Computed values

When In3GaBAs5 (R3m) is calculated with DFT (PBEsol), the calculated E_gap is 0.00 eV.
When Ba2SnTiO6 (barium tin titanium oxide) (Fm-3m) (keeping the Pb2SnTiO6 lattice) is calculated with HSE06 hybrid DFT, the calculated E_gap is 4.86 eV.
We ran DFT (PBEsol) on VNb2Mo4 intermetallic (R3m) and found that its calculated E_gap is 0.00 eV.
When InSbS2 (R3m) (+1.5% equibiaxial strain in (0001)) is calculated with HSE06 hybrid DFT, the calculated E_gap is 0.84 eV.
We ran HSE03 on FeAu2In intermetallic (Pmmm) (uniaxial strain ∥ [100]: +3%) and found that its calculated E_gap is 0.00 eV.
We ran HSE06 hybrid DFT on InGa4P5 (Cm) and found that its calculated E_gap is 2.27 eV.
We ran HSE06 hybrid DFT on PbSnCuSe3 (lead tin copper selenide) (P21/m) and found that its calculated E_gap is 0.00 eV.
When Ir2NiCuAl6 intermetallic (Amm2) (pressurized to 2.5 GPa) is calculated with BEEF-vdW, the calculated E_gap is 0.00 eV.